Calculated properties

compound; space group; theory; lattice constant a [Å]; density [g/cm³]; mean distance to the nearest neighbour [Å]
cubic Ca6SnPbO2; Fm-3m, no. 225; PBE; 9.726; 4.320; 2.633